At the a mean-field microkinetic model on optB88-vdW//rev-vdW-DF2 (worse than guessing on published processes) level, Ru growth on Ru(0001) by thermal ALD, half-cycle A: RuOF4, half-cycle B: HCOOH (doses: 10 Pa for 2 s then 100 Pa for 10 s, with 5 s purges) (remark: this model missed its lab check; no growth of Ru; that may be false, as this functional puts deposition too far uphill; the outcome rests on a by-product's vapour pressure, which is very unsure; a gap in growth may be false, as a full layer can jam in the model) shows a net Ru deposition per ALD cycle at 200 °C of 0.00 atoms/nm². According to a mean-field microkinetic model on r2SCAN+rVV10//rev-vdW-DF2 (worse than guessing on published processes), thermal ALD of RuSi with Ru3(CO)12 as the first precursor and SiCl4 then H2 as co-reactants on the Ru/Si-terminated (110) face of CsCl-structured RuSi (doses: 10 Pa for 2 s then 100 Pa for 10 s then 100 Pa for 10 s, with 5 s purges) (remark: this model missed its lab check; growth from the precursor alone may be false; the model has no sink for the precursor's carbon, so any that stays limits growth; unlimited, CVD-like growth from an endless supply of gas, off the film's composition) has a net Ru deposition per ALD cycle at 300 °C of 17000 atoms/nm² and a net Si deposition per ALD cycle at 300 °C of 1.1 atoms/nm².